Simulation summary

Calculations on gaseous SiH2I⁻ (singlet, anion of: iodosilyl radical) with ωB97X-D3(BJ) yield a charge on the Si atom from Hirshfeld population analysis (HPA) of -0.28 e, a Hirshfeld charge q(H) per atom of -0.15 e and a charge on the I atom from Hirshfeld population analysis (HPA) of -0.42 e.

With ωB97X-D3(BJ), we obtain for gaseous SiH3(CH2Ph)⁺ (doublet, cation of: (benzyl)silane) a charge on the Si atom from Hirshfeld population analysis (HPA) of 0.40 e, a Hirshfeld charge per terminal H on the central Si atom of -0.04 e, a Hirshfeld charge on the benzyl ligand of 0.73 e, a Hirshfeld atomic spin population of silicon of 0.08, a Hirshfeld atomic spin population of each lone hydrogen atom on the central silicon of 0.02 and a Hirshfeld spin population on the benzyl ligand of 0.90.

With ωB97X-D3(BJ), we obtain for gaseous SiMe3(NMe2) (name: (dimethylamino)trimethylsilane (DMATMS)) a charge on the Si atom from Hirshfeld population analysis (HPA) of 0.41 e, a net charge on each methyl ligand from Hirshfeld population analysis of -0.09 e and a Hirshfeld charge of the dimethylamido group of -0.12 e.

Calculations on gaseous SiHMeCl (name: chlorohydrido(methyl)silicon) with ωB97X-D3(BJ) yield a charge on the Si atom from Hirshfeld population analysis (HPA) of 0.27 e, a Hirshfeld atomic charge of the terminal H on the Si centre of -0.07 e, a Hirshfeld partial charge on the methyl (Me) ligand of -0.06 e, a charge on the Cl atom from Hirshfeld population analysis (HPA) of -0.14 e, a Hirshfeld atomic spin population of silicon of 0.75 and a Hirshfeld spin population on the terminal H atom bonded to the central Si of 0.06.

Calculations on gaseous SiMe3(Me-amd)⁺ (doublet, cation of: (N,N'-dimethylacetamidinato)trimethylsilane) with ωB97X-D3(BJ) yield a charge on the Si atom from Hirshfeld population analysis (HPA) of 0.45 e, a net charge on each methyl ligand from Hirshfeld population analysis of -0.03 e, a Hirshfeld charge on the N,N'-dimethylacetamidinato ligand of 0.63 e, a Hirshfeld atomic spin population of silicon of 0.02, a Hirshfeld spin on each CH₃ ligand of 0.01 and a Hirshfeld spin population on the N,N'-dimethylacetamidinato ligand of 0.97.

Calculations on gaseous SiCl2(thf)⁺ (doublet, cation of: dichloro(tetrahydrofuran)silicon) with ωB97X-D3(BJ) yield a charge on the Si atom from Hirshfeld population analysis (HPA) of 0.43 e, a Hirshfeld charge q(Cl) per atom of -0.02 e, a Hirshfeld charge on the tetrahydrofuran ligand of 0.59 e, a Hirshfeld atomic spin population of silicon of 0.69, a Hirshfeld spin density on each chlorine atom of 0.12 and a Hirshfeld spin population on the tetrahydrofuran ligand of 0.08.

Calculations on gaseous Si(OH)2(OEt)2 (name: diethoxydihydroxysilane) with ωB97X-D3(BJ) yield a charge on the Si atom from Hirshfeld population analysis (HPA) of 0.55 e, a charge on each hydroxyl ligand (Hirshfeld) of -0.14 e and a Hirshfeld charge on each ethoxo ligand of -0.13 e.

Calculations on gaseous Si(CF3)Cl⁺ (doublet, cation of: chloro(trifluoromethyl)silicon) with ωB97X-D3(BJ) yield a charge on the Si atom from Hirshfeld population analysis (HPA) of 0.67 e, a Hirshfeld charge q(CF₃) of 0.19 e, a charge on the Cl atom from Hirshfeld population analysis (HPA) of 0.14 e, a Hirshfeld atomic spin population of silicon of 0.55, a trifluoromethyl ligand spin population (Hirshfeld analysis) of 0.35 and a Hirshfeld atomic spin population of chlorine of 0.10.

With ωB97X-D3(BJ), we obtain for gaseous SiI(NMe2)2⁺ (singlet, cation of: bis(dimethylamido)iodosilicon) a charge on the Si atom from Hirshfeld population analysis (HPA) of 0.53 e, a charge on the I atom from Hirshfeld population analysis (HPA) of 0.16 e and a sum of Hirshfeld atomic charges within each NMe2 ligand of 0.15 e.